At the RPBE ΔSCF on r²SCAN+rVV10 geometries level, a C atom (in C6H14N; bonded to H, N and 2 C; one of 2 alike) of the adsorbed product of the step SiH3(NiPr2) → SiH3* + NiPr2* on Mo(110) (clean surface) (adsorption density 0.89 nm⁻²) (remark: not checked against measurements; the product may have lower forms) shows a core-level C 1s binding-energy shift (relative to C bonded to H, N and 2 C in gaseous SiH3(NiPr2), after adding the adsorbate-free surface's work function) of -1.28 eV.
According to ωB97M-V//r²SCAN+rVV10, In(acac)3 adsorbed on bare β-Ga2O3(010) (not dissociated, surface concentration 0.49E14 cm-2) (remark: not checked against measurements; partly dissociated, with a bond stretched by over 18%; the surface is metastable, as it has a lower form) has an adsorption energy (negative if bound) of -5.98 eV.
At the PBEsol on r²SCAN+rVV10 geometries level, a zero-bias junction of FE Hf0.5Zr0.5O2(001) (Pca2_1) with Ti-terminated TiN(111) on both sides (8 cation planes thick, ordered alloy, rock-salt TiN strained to fit the film, abrupt single-domain model, polarization counted from cubic fluorite, with 1 O added for each outermost cation at its top interface, polarized away from the top interface) (remark: the same calculation in HSE06 missed its lab check; the film became distorted at an interface) shows a Φn (P pointing away from the interface) of 1.26 eV, an EC − EF at the interface that the polarisation points towards of 0.37 eV, an EF − EV at the interface that the polarisation points away from of 2.73 eV and a Φp (P pointing toward the interface) of 3.62 eV.
At the PBE0-D3(BJ)/SMD//B3LYP-D4 with no outer waters level, the reaction of [Pb(H2O)6]²⁺ with C3H4N2 in water to give [Pb(C3H4N2)(H2O)3]²⁺ and 3 H2O (ligand, in any protonation state: imidazole) (remark: the same calculation in ωB97M-V/SMD missed its lab check; the method's mean absolute error on like measurements is 8.8 log units) shows a log10 of the complex formation constant at 25 °C of 4.2.
According to DD-PBE0 on HSE06 geometries, Si on Hf's site in monoclinic HfO2 (space group P21/c) (charge +1, spin 1/2, about C1 symmetry, nucleus: Hf with 7 O at 2.02 to 2.39 Å, 2.07 Å from the atom with the most spin) has a ∫(ρ↑ − ρ↓) dV over the atom's Voronoi cell of -0.014 electrons.
At the ωB97M-V//ωB97X-D3(BJ) level, the gas-phase EI fragmentation pathway IrO2Cl2 + e⁻ → IrO2Cl + Cl⁺ + 2e⁻ (remark: not checked against measurements) shows a thermochemical threshold Eth(0 K) of 14.30 eV.
At the HSE06 band edges on the r²SCAN+rVV10 line-up level, a short-circuited Pt(111)/wurtzite Al0.67Sc0.33N(0001)/Pt(111) capacitor (single-domain ordered-alloy slab with 8 cation planes, minority cations forming zigzag chains, fcc platinum strained to fit the slab, atomically abrupt interfaces) (remark: this method missed its lab check) shows a Φn (P pointing away from the interface) of 2.21 eV, an EC − EF at the interface that the polarisation points towards of 2.56 eV, an EF − EV at the interface that the polarisation points away from of 2.05 eV and a Φp (P pointing toward the interface) of 1.70 eV.
At the r2SCAN level, an In atom (bonded to 6 O; 3.69 Å from the defect) at an O vacancy holding two H (charge +2; as one H on metal and a hydroxyl; the missing O was bonded to 1 In, 1 Ga and 2 Zn; nearest metals In at 2.0 Å, Zn at 2.2 Å, Zn at 2.4 Å, Ga at 2.6 Å and Zn at 3.5 Å) in amorphous phase of In-Ga-Zn-O with 1:1:2 cation stoichiometry (remark: such values missed their lab check, which had only other elements; a learned potential made the glass; includes a lasting rearrangement of the glass) shows a nuclear quadrupole interaction constant C_Q(¹¹⁵In) of 185 MHz and an asymmetry parameter η of the electric field gradient tensor of 0.86.
According to HSE06 on r²SCAN geometries, an O atom (bonded to 2 In, 1 Ga and 1 Zn; 2.97 Å from the defect) at interstitial H (charge -1; as H on metal; nearest metals Zn at 1.7 Å, Zn at 1.8 Å, In at 3.1 Å, In at 3.4 Å and Zn at 3.7 Å) in amorphous InGaZnO4 with a low mass density of 5.24 g cm⁻³ (remark: such values missed their lab check; a learned potential made the glass; the structure isn't a minimum in HSE06; usually not the lowest form at this charge; includes a lasting rearrangement of the glass) has a ¹⁷O NMR quadrupolar coupling parameter C_Q of 3.07 MHz.
At the scalar-relativistic Hartree-Fock level, an isolated neutral Y–Y atom pair (lowest electronic state found, head-on collision, vs. center-of-mass energy) (remark: not checked against measurements) shows a turning-point distance for a collision energy of 1 eV of 2.433 angstrom, a turning-point distance for a collision energy of 3 eV of 2.156 angstrom, a turning-point distance for a collision energy of 10 eV of 1.815 angstrom, a turning-point distance for a collision energy of 30 eV of 1.509 angstrom, a turning-point distance for a collision energy of 100 eV of 1.190 angstrom and a turning-point distance for a collision energy of 300 eV of 0.914 angstrom.
According to r²SCAN-D4//ωB97X-D3(BJ), the gas-phase dissociative electron attachment e⁻ + SiEt(NMe2) → SiEt⁻ + NMe2 (remark: not checked against measurements) has a thermochemical threshold Eth(0 K) of 2.69 eV.
At the B3LYP-D4/C-PCM level, the first transition state in the aqueous cleavage of the Si-H bond of Si(SiH3)3-H (a cluster model of silicon) by H2F3⁻ (3 further explicit waters, etchant at 1 mol/L, associative path; at this point: Si-F forms and 3 H transfers) shows a d(Si–H) for the bond to the leaving group of 1.497 angstrom, an imaginary frequency (absolute value) of 597 cm^-1, a length of the forming Si–F bond of 1.951 angstrom and an angle between the forming bond and the leaving-group bond of 85 °.
At the ωB97X-D3(BJ) level, the transition state of the gas-phase ligand metathesis of RhCl(PF3)2 with Si2H6 yielding RhH(PF3)2 and SiH3SiH2Cl (singlet pathway) shows an interatomic distance R(Rh-Cl) of the cleaving bond of 2.35 angstrom, a Mayer bond order of the breaking Rh–Cl bond of 0.58, an interatomic distance R(Si-H) of the cleaving bond of 2.71 angstrom, a Mayer bond order of the breaking Si–H bond of 0.04, a length of the forming Rh–H bond of 1.59 angstrom and a Mayer bond order of the incipient Rh···H bond of 0.79.
At the CCSD(T)//ωB97X-D3(BJ) level, the gas-phase dissociative ionization e⁻ + Nb(NH2)3 → Nb(NH2)2⁺ + NH2 + 2 e⁻ (remark: not checked against measurements) shows a thermochemical threshold Eth(0 K) of 10.30 eV.
At the binary-encounter-Bethe (BEB) theory on Hartree-Fock orbitals with an ωB97M-V threshold level, gaseous InMe(NEt2) (name: (diethylamido)(methyl)indium) (remark: not checked against measurements) shows a rate coefficient for ionization by electron impact (Maxwell–Boltzmann distribution, k_BT_e = 2 eV) of 9.5e-16 m³/s, a rate coefficient for ionization by electron impact (Maxwell–Boltzmann distribution, k_BT_e = 3 eV) of 5.6e-15 m³/s, a rate coefficient for ionization by electron impact (Maxwell–Boltzmann distribution, k_BT_e = 5 eV) of 3e-14 m³/s and a rate coefficient for ionization by electron impact (Maxwell–Boltzmann distribution, k_BT_e = 10 eV) of 1.4e-13 m³/s.
At the r2SCAN level, nitrogen at a substitutional site complexed with silicon at a substitutional site in diamond-cubic germanium (space group Fd-3m, No. 227) (μ_tot(q = +1) = 0 μB, μ_tot(q = 0) = 1 μB) (remark: one charge would lose its carrier to a band; such values missed their lab check) shows an effective mode energy in charge state +1, one-dimensional +1/0 configuration coordinate of 18 meV, an energy released on relaxing charge state 0 from the equilibrium geometry of charge state +1 to its own of 0.16 eV, a Huang–Rhys factor S for relaxation in charge state 0 from the geometry of charge state +1 of 13 and an effective mode energy in charge state 0, one-dimensional +1/0 configuration coordinate of 12 meV.
At the HSE06 on r²SCAN+rVV10 geometries level, layered hexagonal (held flat) Al0.67Sc0.33N with Lu on 16.7% of the cation sites (stress-free, one quasi-random Al24Sc16Lu8N48 cell) (remark: not checked against measurements) shows a ΔEv relative to wurtzite (anion alignment) of 1.20 eV and a CBO with respect to the wurtzite phase (anion-aligned, positive if higher than in wurtzite) of -0.71 eV.
According to r²SCAN-D4/SMD//B3LYP-D4, the aqueous reaction H2O2 + Ti(OH)3(OHf(OH)3) → Hf(OH)3(OOH) + Ti(OH)4 (undissociated molecules at 1 mol/L in pure water, no explicit solvent) (remark: checked against only a few measurements) has a Gibbs free energy of reaction at 25 °C of 9.1 kJ mol⁻¹.
At the HSE06 ΔSCF on r²SCAN geometries level, an O atom (neighbours Zn at 2.03 Å (which has 4 O), In at 2.15 Å (5 O), In at 2.21 Å (5 O), In at 2.28 Å (6 O); 2.7 Å from the defect) at an O vacancy (charge 0; the missing O was bonded to 1 In and 3 Zn; nearest metals Zn at 1.7 Å, Zn at 1.8 Å, Zn at 2.1 Å, In at 2.2 Å and Zn at 2.9 Å) in amorphous In-Zn oxide (In:Zn = 1:5) (remark: not checked against measurements; a learned potential made the glass; it may ionize in a larger cell) shows an O 1s binding energy relative to the average for oxygen in the defect-free film of 0.14 eV.
According to PBE0-D3(BJ)//ωB97X-D3(BJ), the gas-phase dissociation GeMe2F → GeMeF + CH3 (remark: not checked against measurements) has a bond dissociation energy D_0 of 1.71 eV.
At the PBEsol ΔSCF on r²SCAN+rVV10 geometries level, an N atom (in C12H30HfN3; bonded to 2 C and Hf; one of 3 alike) of the adsorbed product of the step Si-H* + Hf(NEt2)4 → Si-Hf(NEt2)3* + HNEt2 on Si(100)-(2×1), with one H on each dimer atom (coverage 0.85 per nm²) (remark: not checked against measurements; the product may have lower forms) shows a core-level N 1s binding-energy shift (relative to N bonded to 2 C and Hf in gaseous Hf(NEt2)4) of 0.14 eV.
At the PBE0-D3(BJ)//ωB97X-D3(BJ) level, the formation of CuH(SiHCl2)I from CuI and SiH2Cl2 by gas-phase oxidative addition (remark: the same calculation in ωB97M-V missed its lab check on transition metals' reaction enthalpies; a species has a lower, rearranged form; a species is a high-lying triplet, not what would really form) shows a reaction enthalpy ΔHr (298 K) of 168.8 kJ mol⁻¹.
At the harmonic transition-state theory on optB88-vdW//rev-vdW-DF2 level, *CH3NC → *CH2NC + *H on Mo5Si3(110) (Si-terminated) (remark: the same calculation in rev-vdW-DF2 missed its lab check on barriers) shows a decadic logarithm of the forward rate coefficient in s⁻¹ at 200 °C of 4.8, a decadic logarithm of the forward rate coefficient in s⁻¹ at 300 °C of 6.1, a decadic logarithm of the forward rate coefficient in s⁻¹ at 400 °C of 7.1 and a lg(k_rev/s⁻¹) at 300 °C, site-normalised, unit coverages of 5.4.
According to HSE06, substitutional germanium on the silicon site in alpha-quartz silica (space group P3221, No. 154) (μ_tot(q = 0) = 0 μB, μ_tot(q = -1) = 1 μB) (remark: the same atoms are lower as another defect; such energies were too low in their lab check) has a vertical excitation energy from the defect level to the CBM, initial charge state -1 of 3.38 eV and a vertical PL energy, valence band hole captured by the defect at q = -1 of 4.45 eV.
At the LDA + Landauer transport level, Mn at the (10-11)[1-210] symmetric tilt grain boundary in hcp Ru (substituting for Ru, 2.53 solute atoms per nm²) (remark: the same calculation in r2SCAN missed its lab check on pure metals' clean boundaries; the functionals differ widely on the added resistance; what a magnetic solute adds depends strongly on the functional; the functionals differ on the solute's moment; may not be converged; its magnetic state is unsure) shows a solute-induced increase in specific grain boundary resistance of 0.008 fΩ m², an area-specific resistance of 0.290 fΩ m², a mean electron reflection probability of 32.1 % and a Landauer conductance divided by cross-sectional area of 1.104 ×10¹⁵ S/m².
At the r2SCAN level, a free-standing (111) nanofilm (thickness 1.07 nm) of nickel monoaluminide (space group Pm-3m, No. 221) (thickness 13 atomic layers, two Al-terminated surfaces, plus an ordered top-side H adlayer, areal density 7.1 at./nm²) shows a relaxed interlayer spacing d_1,2 (layers numbered from the top) of 0.645 angstrom, a relaxed interlayer spacing d_2,3 (layers numbered from the top) of 0.903 angstrom and a relaxed interlayer spacing d_3,4 (layers numbered from the top) of 0.816 angstrom.
At the HSE06 level, polar orthorhombic (Pca21) Hf0.5Zr0.5O2 with Ga on 6.25% of the cation sites and compensating vacancies on 1.56% of the O sites (stress-free, one quasi-random Hf15Zr15Ga2O63 cell) (remark: not checked against measurements) shows a lattice parameter a of 5.256 angstrom, a b lattice parameter of 5.033 angstrom and a cell parameter c of 5.068 angstrom.
At the DD-PBE0 on HSE06 geometries level, a missing arsenic atom in zinc blende gallium arsenide (charge 0, spin 1/2, about Cs symmetry, nucleus: Ga with 4 As at 2.45 to 2.46 Å, 4.14 Å from the atom with the most spin, mean of 2 alike) (remark: this charge is never the stable one) shows a ∫(ρ↑ − ρ↓) dV over the atom's Voronoi cell of 0.027 electrons.
According to ωB97M-V/SMD//B3LYP-D4, the wet-etch step in which aqueous HF2⁻ breaks the Mo-O bond of the MoO3 cluster model MoO2(OH)-OMoO2OH (3 added explicit waters, c(etchant) = 1 mol/L, via initial addition of the new group to the metal) (remark: this method missed its lab check; includes the metal's uptake of water; the metal may hold too few waters; forms with a further bridge, which can be much lower, were left out) has a ΔG of the reactant complex vs. separated reactants (25 °C) of -4.6 kJ mol⁻¹, a G_rel of the Mo–F bond-forming, H-transfer transition state TS1 (25 °C, zero at separated reactants) of 8.8 kJ mol⁻¹, a ΔG(INT1) at 25 °C relative to separated reactants (scissile bond intact, incoming non-water ligand coordinated to the metal) of -22.0 kJ mol⁻¹, a free energy of the Mo–F bond-forming/H-transfer transition state TS2 at 25 °C relative to the reactants at infinite separation of -12.9 kJ mol⁻¹, a Gibbs energy of the 2nd intermediate with respect to the infinitely separated reactants at 25 °C (bond retained, new group other than water coordinated to the metal) of -40.4 kJ mol⁻¹ and a ΔGPC relative to isolated reactants (T = 25 °C) of 1.9 kJ mol⁻¹.
At the ωB97M-V//ωB97X-D3(BJ) level, the gas-phase dissociation BCl(NEtMe) → B(NEtMe) + Cl (remark: not checked against measurements) shows a bond dissociation energy D_0 of 3.65 eV.
According to ωB97X-D3(BJ), gaseous WF (name: tungsten monofluoride) has a zero-point energy correction of 0.039 eV and a vibrational wavenumber in the harmonic approximation of 637 cm^-1.
At the RPBE + dilute-defect thermodynamics with r²SCAN vibrations level, the aluminum self-interstitial in NiAl3 (space group Pnma, No. 62) (non-split, open-site interstitial, lowest E_f of those found) (remark: not checked against measurements) shows a log₁₀ of the thermal-equilibrium defect concentration per lattice site at 400 °C at exact stoichiometry of -15.5, a base-10 logarithm of the equilibrium number of defects per lattice site at 400 °C in off-stoichiometric material with 0.2 at.% excess aluminum of -14.2 and a base-10 logarithm of the equilibrium number of defects per lattice site at 400 °C in off-stoichiometric material with 0.2 at.% excess nickel of -16.6.